First-principles data

r2SCAN gives the (010) facet of Ag$_2$Al (Cm, No. 8) (film thickness 5.8 Å) an average nearest-neighbor distance ⟨d$_{NN}$⟩ of 2.650 Å, a slab thickness between the outermost nuclei of 4.367 Å and a shortest interatomic distance of 2.635 Å.

r2SCAN gives the (11-20) surface of Hf6AlN (R-3) (4.1 Å film) an average nearest-neighbor distance ⟨d$_{NN}$⟩ of 2.243 Å, a slab thickness between the outermost nuclei of 3.166 Å and a shortest interatomic distance of 2.071 Å.

r2SCAN predicts that the (010) facet of V$_5$Ru$_6$Si (Cmmm, No. 65) (film thickness 6.3 Å) has an average nearest-neighbor distance ⟨d$_{NN}$⟩ of 2.513 Å, a slab thickness between the outermost nuclei of 4.398 Å and a shortest interatomic distance of 2.459 Å.

r2SCAN gives the (100) facet of CaBiS$_2$Cl (C2/m, No. 12) (film thickness 13.2 Å) an average nearest-neighbor distance ⟨d$_{NN}$⟩ of 2.632 Å, a slab thickness between the outermost nuclei of 11.55 Å and a shortest interatomic distance of 2.455 Å.

r2SCAN predicts that the (010) surface of ZrNb2C3 (Immm) (6.8 Å film) has an average nearest-neighbor distance ⟨d$_{NN}$⟩ of 2.202 Å, a slab thickness between the outermost nuclei of 4.626 Å and a shortest interatomic distance of 2.099 Å.

r2SCAN predicts that the (11$\bar{2}$0) facet of BaMgAuAg (R3m, No. 160) (film thickness 4.7 Å) has an average nearest-neighbor distance ⟨d$_{NN}$⟩ of 2.887 Å, a slab thickness between the outermost nuclei of 2.508 Å and a shortest interatomic distance of 2.661 Å.

PBEsol predicts that the (0001) facet of cobalt metal (Co) (P6/mmm, No. 191) (film thickness 6.4 Å) has an average nearest-neighbor distance ⟨d$_{NN}$⟩ of 2.310 Å, a slab thickness between the outermost nuclei of 4.639 Å and a shortest interatomic distance of 2.250 Å.

r2SCAN predicts that the (110) facet of pyrite-type magnesium ditelluride (Pa$\bar{3}$, No. 205) (film thickness 5.0 Å) has an average nearest-neighbor distance ⟨d$_{NN}$⟩ of 2.786 Å, a slab thickness between the outermost nuclei of 5.041 Å and a shortest interatomic distance of 2.778 Å.